Computed values

We ran r2SCAN+U on CrNbO4 (C2/m) (at 300 K) and found that its lattice contribution to the thermal conductivity is 21 W m⁻¹ K⁻¹, its κ_lat without phonon-isotope scattering is 21 W m⁻¹ K⁻¹, its κph with boundary scattering for 100 nm grains is 11 W m⁻¹ K⁻¹, its lattice thermal diffusivity (D_lat) is 8.8 mm²/s, its isochoric volumetric heat capacity is 2.41 MJ/(m³ K) and its specific-heat-weighted anharmonic phonon linewidth in percent of frequency is 0.96.